Simulation summary

We ran r2SCAN on Sr_Zr in ordered PbZr0.5Ti0.5O3 (R3m, rhombohedral) (remark: this charge state isn't settled) and found that its minimum Sr–O interatomic distance in charge state +2 is 2.27 Å, its off-center displacement of Sr (charge state +2) is 0.33 Å, its minimum Sr–O interatomic distance in charge state -2 is 2.29 Å and its off-center displacement of Sr (charge state -2) is 0.06 Å.